Simulation summary

GaScLi₂Cl₆ (space group R3) was studied in DFT-HSE06, where its theoretical minimum direct energy gap equals 4.02 eV and its theoretical SOC-corrected band gap equals 3.89 eV.
Within DFT-HSE06, Cm₂(CN₂)NCl (space group Cmmm) is found to have a theoretical minimum direct energy gap of 2.64 eV and a theoretical SOC-corrected band gap of 2.48 eV.